DFT results

monoclinic gallium(III) oxide, Ce$_{Ga}$ center, 4i lattice site, nearest-neighbour shell of 6 O atoms, mean separation 2.00 Å | DFT (r2SCAN) | Bader charge of the Ce atom in charge state +1 2.41 e
rutile stannic oxide, Ce$_{Sn}$ center | DFT (r2SCAN) | Bader charge of the Ce atom in charge state 0 2.45 e